* Zr2PtPdCu2In2 (space group P-4m2), Ni substituting for Cu (site 1 of 2), 1 in 8: DFT (r2SCAN) density of states within about 0.4 eV of the Fermi energy 0.429 states/eV per atom
* Ir$_{4}$RuY$_{5}$ (space group P4/mmm): GAM (remark: doubtful: it includes the strain energy of another functional's geometry) enthalpy of formation -0.47 eV per atom
* Cd$_{3}$PbS$_{4}$ (space group Pm), V$_{Cd}^{×}$ defect (site 1 of 3), cell size N$_{atoms}$ = 32: DFT (LDA) net spin magnetisation per cell 1.944 Bohr magnetons, maximum site-projected spin moment 0.602 Bohr magnetons
* CoMnS3 (space group P21/m), (010) surface, 8.2 Å film: DFT (r2SCAN) magnetic moment 0.96 μB per atom
* Bf-titanium monoboride: DFT (r2SCAN) density of states within about 0.2 eV of the Fermi energy 0.474 states/eV per atom, average Fermi velocity 4.186 10⁵ m/s
* CsRbNa2S2 (space group P4mm), neutral Na vacancy, 48-atom cell: hybrid DFT (HSE06) maximum site-projected spin moment 0.203 Bohr magnetons
* HgPt, (110) thin film, roughly 8 Å in thickness, outermost Hg sites occupied by Ag: DFT (PBEsol) density of states within about 0.2 eV of the Fermi energy 0.481 states/eV per atom
* InNa$_{5}$S$_{4}$(100) surface (space group P2$_{1}$/m), 13.4 Å thick film: DFT (LDA) (remark: doubtful: it includes the strain energy of another functional's geometry) surface energy σ 0.49 J/m2
* Zr$_{3}$Hf$_{4}$N$_{7}$ (space group C2/m), V$_{N}^{×}$ defect (site 4 of 4), cell size N$_{atoms}$ = 42: hybrid DFT (HSE06) density of states within about 0.4 eV of the Fermi energy 0.294 states/eV per atom
* Sc$_{8}$CS$_{4}$ (space group R-3m): TM density of states within about 0.4 eV of the Fermi energy 0.563 states/eV per atom
* W$_{3}$TaS$_{5}$Te$_{3}$ (space group Pm), Ta$_{Te}^{×}$ defect (site 2 of 3), 24-atom cell, chemical potentials of the pure elements: rVV10 formation enthalpy 2.78 eV
* Sn$_{2}$Pb$_{4}$S$_{3}$Se$_{3}$ (space group P1), Ga$_{Pb}$ defect (site 4 of 4), substituted fraction x = 1/8: DFT (r2SCAN) computed energy gap between occupied and unoccupied states 0.000 eV
* CaNiSb2 (space group P4/nmm), (100) surface, 4.3 Å film: DFT (r2SCAN) vacuum work function 4.51 eV
* Ag4In19Pb (space group Cm): DFT (LDA) density of states within about 0.4 eV of the Fermi energy 0.433 states/eV per atom
* ScMnRh2 (space group P4/mmm), Pt substituting for Rh, 1 in 16: DFT (r2SCAN) a-axis lattice constant 4.388 Å, unit-cell parameter c 3.164 Å, average of the 8 shortest interatomic distances from the doping site 2.730 Å, atomic volume change ΔΩ/Ω$_{0}$ 0.414 %
* Cu$_{4}$BaP$_{2}$(10-11) surface (space group R-3m), 3.4 Å thick film: hybrid DFT (HSE06) vacuum work function 2.88 eV
* NiVLaP$_{2}$(100) surface (space group I-4m2), 5.7 Å thick film: DFT (r2SCAN) magnetic moment 0.38 μB per atom
* AlRu$_{2}$Ce$_{2}$, (010) thin film, ~10 Å thick: hybrid DFT (HSE06) vacuum work function 2.50 eV
* NiCoHf$_{2}$Si$_{2}$ (space group R3m), Ge$_{Si}$ defect (next to 3 Co and 1 Ni), substituted fraction x = 1/8: hybrid DFT (HSE06) (remark: doubtful: it includes the strain energy of another functional's geometry) ΔE$_{sub}$ -0.01 eV
* Cd$_{2}$Ac$_{2}$AsPO$_{2}$ (space group Imma): DFT (r2SCAN) V/N 21.8 A^3/atom
* Rb2TiCl4Br2 (space group I4/mmm): hybrid DFT (HSE06) a-axis lattice constant 7.320 Å, unit-cell parameter c 10.43 Å
* Al$_{2}$Ru (space group Fddd), Cu$_{Ru}$ defect, substituted fraction x = 1/8: PET-OMat-S+D3(BJ) (machine-learned potential) ΔE$_{sub}$ 2.39 eV
* ZnHgC$_{4}$N$_{4}$Se$_{4}$ (space group P1), N$_{i}^{×}$ defect, cell size N$_{atoms}$ = 28: DFT (PBEsol) (remark: doubtful: it relaxed to a cell whose proportions differ from the given one's by over 8%) net spin magnetisation per cell 1 Bohr magnetons, maximum site-projected spin moment 0.191 Bohr magnetons
* La2Pt4Ga3Al (space group P-4m2), Ca substituting for La, 1 in 8: hybrid DFT (HSE06) ΔE$_{sub}$ 0.62 eV
* GaHf$_{2}$N (space group R-3m): DFT (r2SCAN) enthalpy of formation -1.16 eV per atom
* In$_{3}$Sb$_{2}$ (space group P-3m1): DFT (r2SCAN) density of states within about 0.2 eV of the Fermi energy 0.335 states/eV per atom
* Al$_{4}$GaAg$_{3}$Sr$_{2}$ (space group P-4m2): PET-MAD-S 1.6 (machine-learned potential) stiffness matrix element C44 34.20 GPa, VRH Poisson's ratio 0.301
* silver antimony telluride (AgSbTe$_{2}$) (space group P-3m1), V$_{Te}^{×}$ defect (next to 3 Ag and 3 Sb), cell size N$_{atoms}$ = 36: hybrid DFT (HSE06) density of states within about 0.4 eV of the Fermi energy 0.310 states/eV per atom
* HfCaLi$_{2}$F$_{8}$ (space group I-4), H$_{i}^{×}$ defect, cell size N$_{atoms}$ = 24: vdW-DF (remark: doubtful: differences from other cells or methods may come from unequal k-meshes, smearings or other settings) maximum site-projected spin moment 0.789 Bohr magnetons
* Sn$_{2}$Al$_{2}$La$_{3}$(100) surface (space group Immm), 11.0 Å thick film: MACE-MPA-0 (machine-learned potential) surface energy σ 0.84 J/m2
* CuZr$_{4}$Mg(101) surface (space group P4/mmm), 12.1 Å thick film: hybrid DFT (HSE06) computed bandgap energy 0.00 eV
* hcp ruthenium, H$_{i}^{×}$ defect, cell size N$_{atoms}$ = 36: DFT (r2SCAN) largest displacement magnitude among host-lattice atoms 0.037 Å